Computed values

According to r2SCAN+rVV10, wurtzite GaN co-doped with Ca (25% of cation sites) and Ge (25% of cation sites) (stress-free, one quasi-random Ga24Ca12Ge12N48 cell, lowest unconstrained path found for polarization reversal in 48 formula units) has a volume per cation site (TS) of 25.23 Å3, a c/a ratio in the transition-state geometry of 1.556 and a computed electronic band gap (at the transition state) of 1.05 eV.